Compound & System & Functional & Remark & Result \\
\hline
gas-phase reaction GaF3(C2H4) → GaF3 + C2H4 & - & a collision-limit estimate on ωB97M-V//PBE0-D3(BJ) & not checked against measurements & log10 of an upper bound on the high-pressure rate constant in s⁻¹ at 200 °C 9.0; log10 of an upper bound on the high-pressure rate constant in s⁻¹ at 300 °C 10.3; log10 of an upper bound on the high-pressure rate constant in s⁻¹ at 400 °C 11.2 \\
gas-phase reaction Y(SiH3)Cl2 → YCl2 + SiH3 & - & a collision-limit estimate on r2SCAN-D4//PBE0-D3(BJ) & not checked against measurements & log10 of an upper bound on the high-pressure rate constant in s⁻¹ at 200 °C -7.6; log10 of an upper bound on the high-pressure rate constant in s⁻¹ at 300 °C -3.3; log10 of an upper bound on the high-pressure rate constant in s⁻¹ at 400 °C -0.3 \\
gas-phase reaction TaF4(NHMe) → TaF4 + NHMe & - & a collision-limit estimate on CCSD(T)//PBE0-D3(BJ) & not checked against measurements & log10 of an upper bound on the high-pressure rate constant in s⁻¹ at 200 °C -24.1; log10 of an upper bound on the high-pressure rate constant in s⁻¹ at 300 °C -16.5; log10 of an upper bound on the high-pressure rate constant in s⁻¹ at 400 °C -11.3 \\
gas-phase reaction GeH2(NMe2)2 → GeH2(NMe2) + NMe2 & - & a collision-limit estimate on PBE0-D3(BJ) & not checked against measurements & log10 of an upper bound on the high-pressure rate constant in s⁻¹ at 200 °C -10.2; log10 of an upper bound on the high-pressure rate constant in s⁻¹ at 300 °C -4.9; log10 of an upper bound on the high-pressure rate constant in s⁻¹ at 400 °C -1.2 \\
the gas-phase reaction GeMe2(OMe)2 → GeMe(OMe)2 + Me & - & a collision-limit estimate on PBE0-D3(BJ) & not checked against measurements & log10 of an upper bound on the high-pressure rate constant in s⁻¹ at 200 °C -17.2; log10 of an upper bound on the high-pressure rate constant in s⁻¹ at 300 °C -10.9; log10 of an upper bound on the high-pressure rate constant in s⁻¹ at 400 °C -6.5 \\
gas-phase reaction ZnH(OtBu) → Zn(OtBu) + H & - & a collision-limit estimate on r2SCAN-D4//PBE0-D3(BJ) & not checked against measurements & log10 of an upper bound on the high-pressure rate constant in s⁻¹ at 200 °C -20.0; log10 of an upper bound on the high-pressure rate constant in s⁻¹ at 300 °C -13.6; log10 of an upper bound on the high-pressure rate constant in s⁻¹ at 400 °C -9.1 \\
the gas-phase reaction [Cu(OEt)]2 → 2 Cu(OEt) & - & a collision-limit estimate on PBE0-D3(BJ) & not checked against measurements & log10 of an upper bound on the high-pressure rate constant in s⁻¹ at 200 °C -4.5; log10 of an upper bound on the high-pressure rate constant in s⁻¹ at 300 °C -0.4; log10 of an upper bound on the high-pressure rate constant in s⁻¹ at 400 °C 2.6 \\
gas-phase reaction Co(MeCp)(cod) → Co(cod) + MeCp & cod: 1,5-cyclooctadiene & a collision-limit estimate on PBE0-D3(BJ) & not checked against measurements & log10 of an upper bound on the high-pressure rate constant in s⁻¹ at 200 °C -18.2; log10 of an upper bound on the high-pressure rate constant in s⁻¹ at 300 °C -11.3; log10 of an upper bound on the high-pressure rate constant in s⁻¹ at 400 °C -6.4 \\
the gas-phase reaction AsCl → As + Cl & - & a collision-limit estimate on ωB97M-V//PBE0-D3(BJ) & not checked against measurements & log10 of an upper bound on the high-pressure rate constant in s⁻¹ at 200 °C -19.5; log10 of an upper bound on the high-pressure rate constant in s⁻¹ at 300 °C -13.5; log10 of an upper bound on the high-pressure rate constant in s⁻¹ at 400 °C -9.4 \\
gas-phase reaction SiF3(NCO) → SiF3 + NCO & - & a collision-limit estimate on ωB97M-V//PBE0-D3(BJ) & not checked against measurements & log10 of an upper bound on the high-pressure rate constant in s⁻¹ at 200 °C -40.9; log10 of an upper bound on the high-pressure rate constant in s⁻¹ at 300 °C -30.6; log10 of an upper bound on the high-pressure rate constant in s⁻¹ at 400 °C -23.3 \\
gas-phase reaction Zr(NMe2)3(NEt2) → Zr(NMe2)2(NEt2) + NMe2 & - & a collision-limit estimate on ωB97M(2)//PBE0-D3(BJ) & not checked against measurements & log10 of an upper bound on the high-pressure rate constant in s⁻¹ at 200 °C -21.4; log10 of an upper bound on the high-pressure rate constant in s⁻¹ at 300 °C -14.2; log10 of an upper bound on the high-pressure rate constant in s⁻¹ at 400 °C -9.1 \\
gas-phase reaction CoCp(CO)2 → CoCp(CO) + CO & - & a collision-limit estimate on ωB97M-V//PBE0-D3(BJ) & not checked against measurements; may be wrong, to judge by measurements; unsure, as CCSD(T) disagrees & log10 of an upper bound on the high-pressure rate constant in s⁻¹ at 200 °C 6.3; log10 of an upper bound on the high-pressure rate constant in s⁻¹ at 300 °C 8.4; log10 of an upper bound on the high-pressure rate constant in s⁻¹ at 400 °C 9.9 \\
the gas-phase reaction VOBr3 → VOBr2 + Br & - & a collision-limit estimate on ωB97M-V//PBE0-D3(BJ) & not checked against measurements; unsure, as CCSD(T) disagrees & log10 of an upper bound on the high-pressure rate constant in s⁻¹ at 200 °C -6.7; log10 of an upper bound on the high-pressure rate constant in s⁻¹ at 300 °C -2.6; log10 of an upper bound on the high-pressure rate constant in s⁻¹ at 400 °C 0.4 \\
gas-phase reaction GaMe3(PMe3) → GaMe3 + PMe3 & - & a collision-limit estimate on r2SCAN-D4//PBE0-D3(BJ) & not checked against measurements & log10 of an upper bound on the high-pressure rate constant in s⁻¹ at 200 °C 9.4; log10 of an upper bound on the high-pressure rate constant in s⁻¹ at 300 °C 10.9; log10 of an upper bound on the high-pressure rate constant in s⁻¹ at 400 °C 11.9 \\
the gas-phase reaction Re(CO)4 → Re(CO)3 + CO & - & a collision-limit estimate on PBE0-D3(BJ) & not checked against measurements & log10 of an upper bound on the high-pressure rate constant in s⁻¹ at 200 °C -5.6; log10 of an upper bound on the high-pressure rate constant in s⁻¹ at 300 °C -1.4; log10 of an upper bound on the high-pressure rate constant in s⁻¹ at 400 °C 1.5 \\
gas-phase reaction MoO(NH2)4 → MoO(NH2)3 + NH2 & - & a collision-limit estimate on r2SCAN-D4//PBE0-D3(BJ) & not checked against measurements & log10 of an upper bound on the high-pressure rate constant in s⁻¹ at 200 °C -4.2; log10 of an upper bound on the high-pressure rate constant in s⁻¹ at 300 °C 0.0; log10 of an upper bound on the high-pressure rate constant in s⁻¹ at 400 °C 2.8 \\
gas-phase reaction MnCl2 → MnCl + Cl & - & a collision-limit estimate on PBE0-D3(BJ) & not checked against measurements & log10 of an upper bound on the high-pressure rate constant in s⁻¹ at 200 °C -31.5; log10 of an upper bound on the high-pressure rate constant in s⁻¹ at 300 °C -23.1; log10 of an upper bound on the high-pressure rate constant in s⁻¹ at 400 °C -17.2 \\
gas-phase reaction Mn(iPr-fmd)2 → Mn(iPr-fmd) + iPr-fmd & iPr-fmd: N,N'-diisopropylformamidinato & a collision-limit estimate on PBE0-D3(BJ) & not checked against measurements & log10 of an upper bound on the high-pressure rate constant in s⁻¹ at 200 °C -21.5; log10 of an upper bound on the high-pressure rate constant in s⁻¹ at 300 °C -14.1; log10 of an upper bound on the high-pressure rate constant in s⁻¹ at 400 °C -8.8 \\
gas-phase reaction [Zn(SiH3)2]2 → 2 Zn(SiH3)2 & - & a collision-limit estimate on ωB97M(2)//PBE0-D3(BJ) & not checked against measurements & log10 of an upper bound on the high-pressure rate constant in s⁻¹ at 200 °C 12.9 \\
gas-phase reaction SiCl2(AsH3) → SiCl2 + AsH3 & - & a collision-limit estimate on ωB97M(2)//PBE0-D3(BJ) & not checked against measurements; at the collision or kT/h limit & log10 of an upper bound on the high-pressure rate constant in s⁻¹ at 200 °C 13.0 \\
the gas-phase reaction Al(OH) → Al + OH & - & a collision-limit estimate on PBE0-D3(BJ) & not checked against measurements & log10 of an upper bound on the high-pressure rate constant in s⁻¹ at 200 °C -42.1; log10 of an upper bound on the high-pressure rate constant in s⁻¹ at 300 °C -31.9; log10 of an upper bound on the high-pressure rate constant in s⁻¹ at 400 °C -24.8 \\
gas-phase reaction TaF4(OiPr) → TaF4 + OiPr & - & a collision-limit estimate on PBE0-D3(BJ) & not checked against measurements & log10 of an upper bound on the high-pressure rate constant in s⁻¹ at 200 °C -29.5; log10 of an upper bound on the high-pressure rate constant in s⁻¹ at 300 °C -21.0; log10 of an upper bound on the high-pressure rate constant in s⁻¹ at 400 °C -15.1 \\
gas-phase reaction In(NMe2)2 → In(NMe2) + NMe2 & - & a collision-limit estimate on PBE0-D3(BJ) & not checked against measurements; at the collision or kT/h limit & log10 of an upper bound on the high-pressure rate constant in s⁻¹ at 400 °C 13.1 \\
the gas-phase reaction Al(OH)2 → Al(OH) + OH & - & a collision-limit estimate on r2SCAN-D4//PBE0-D3(BJ) & not checked against measurements & log10 of an upper bound on the high-pressure rate constant in s⁻¹ at 200 °C -21.6; log10 of an upper bound on the high-pressure rate constant in s⁻¹ at 300 °C -14.9; log10 of an upper bound on the high-pressure rate constant in s⁻¹ at 400 °C -10.2 \\
gas-phase reaction YCp2(vinyl) → YCp2 + vinyl & - & a collision-limit estimate on PBE0-D3(BJ) & not checked against measurements & log10 of an upper bound on the high-pressure rate constant in s⁻¹ at 200 °C -17.5; log10 of an upper bound on the high-pressure rate constant in s⁻¹ at 300 °C -11.1; log10 of an upper bound on the high-pressure rate constant in s⁻¹ at 400 °C -6.7 \\
the gas-phase reaction SnF4(NH3) → SnF4 + NH3 & - & a collision-limit estimate on PBE0-D3(BJ) & not checked against measurements & log10 of an upper bound on the high-pressure rate constant in s⁻¹ at 200 °C 4.4; log10 of an upper bound on the high-pressure rate constant in s⁻¹ at 300 °C 6.5; log10 of an upper bound on the high-pressure rate constant in s⁻¹ at 400 °C 8.1 \\
gas-phase reaction SnH3(iPr) → SnH3 + iPr & - & a collision-limit estimate on ωB97M(2)//PBE0-D3(BJ) & not checked against measurements & log10 of an upper bound on the high-pressure rate constant in s⁻¹ at 200 °C -10.0; log10 of an upper bound on the high-pressure rate constant in s⁻¹ at 300 °C -5.0; log10 of an upper bound on the high-pressure rate constant in s⁻¹ at 400 °C -1.5 \\
gas-phase reaction PtI → Pt + I & - & a collision-limit estimate on PBE0-D3(BJ) & not checked against measurements; spin-orbit coupling is treated only roughly; a ground state's spin is unsure & log10 of an upper bound on the high-pressure rate constant in s⁻¹ at 200 °C -10.9; log10 of an upper bound on the high-pressure rate constant in s⁻¹ at 300 °C -6.4; log10 of an upper bound on the high-pressure rate constant in s⁻¹ at 400 °C -3.3 \\
gas-phase reaction MgCl(OH) → MgCl + OH & - & a collision-limit estimate on ωB97M-V//PBE0-D3(BJ) & not checked against measurements & log10 of an upper bound on the high-pressure rate constant in s⁻¹ at 200 °C -33.2; log10 of an upper bound on the high-pressure rate constant in s⁻¹ at 300 °C -24.5; log10 of an upper bound on the high-pressure rate constant in s⁻¹ at 400 °C -18.4 \\
gas-phase reaction TiF4(NHMe2) → TiF4 + HNMe2 & - & a collision-limit estimate on r2SCAN-D4//PBE0-D3(BJ) & not checked against measurements & log10 of an upper bound on the high-pressure rate constant in s⁻¹ at 200 °C 7.9; log10 of an upper bound on the high-pressure rate constant in s⁻¹ at 300 °C 9.7; log10 of an upper bound on the high-pressure rate constant in s⁻¹ at 400 °C 10.9 \\
gas-phase reaction Ir(hfac)(cod) → Ir(cod) + hfac & cod: 1,5-cyclooctadiene, hfac: hexafluoroacetylacetonato & a collision-limit estimate on ωB97M-V//PBE0-D3(BJ) & not checked against measurements & log10 of an upper bound on the high-pressure rate constant in s⁻¹ at 200 °C -35.5; log10 of an upper bound on the high-pressure rate constant in s⁻¹ at 300 °C -25.4; log10 of an upper bound on the high-pressure rate constant in s⁻¹ at 400 °C -18.3 \\
the gas-phase reaction ZnCl(NC4H8) → ZnCl + NC4H8 & NC4H8: pyrrolidino & a collision-limit estimate on ωB97M-V//PBE0-D3(BJ) & not checked against measurements; unsure, as CCSD(T) disagrees & log10 of an upper bound on the high-pressure rate constant in s⁻¹ at 200 °C -11.4; log10 of an upper bound on the high-pressure rate constant in s⁻¹ at 300 °C -6.1; log10 of an upper bound on the high-pressure rate constant in s⁻¹ at 400 °C -2.4 \\